compound, space group, experiment, theory, remark, result
CuMnSeTe, "R3m, rhombohedral", -, GGA-PBEsol, not the ground state, density of states within about 0.2 eV of the Fermi level 0.323 states/eV per atom; mean Fermi velocity 6.113 10⁵ m/s; spin polarisation near the Fermi level 44.68 %; largest spin moment on one atom 3.822 μB
wurtzite BeTe, P63mc, "BeTe (zinc blende, F-43m): smallest direct gap 4.1 eV (300 K, optical reflection)", DFT-LDA, -, calculated smallest direct gap 2.832 eV